Computed values

| formula | case | method | remark | log10 of the forward rate constant in s⁻¹ (200 °C) | log10 of the forward rate constant in s⁻¹ (300 °C) | log10 of the forward rate constant in s⁻¹ (400 °C) |
|---|---|---|---|---|---|---|
| dissociation of adsorbed Ir(CH<sub>2</sub>CHCH<sub>2</sub>)(CO)<sub>3</sub> into adsorbed Ir(CH<sub>2</sub>CHCH)(CO)<sub>3</sub> and H on CO-precovered Ir(211) (7.7 CO per nm²) | surface cell area 1.82 nm² | harmonic transition-state theory on r2SCAN+rVV10//rev-vdW-DF2 | the same calculation in rev-vdW-DF2 missed its lab check on clean surfaces' barriers; an adsorbed state may be short-lived; it may split as it lands; only an estimate, as no saddle converged; may be too fast, as any rise to the separated fragments isn't counted | 2.1 | 4.1 | 5.6 |